Computed values

Formula & Symmetry & Method & Frequency ω of the strongest infrared-active mode [cm-1] & Integrated intensity of the strongest infrared absorption band [km/mol] & Total integrated IR intensity [km/mol] & Highest polar LO phonon frequency [cm-1] \\
\hline
SrB2Se6 & #36 & r2SCAN+rVV10 and r2SCAN & 560 & 728 & 1724 & 670 \\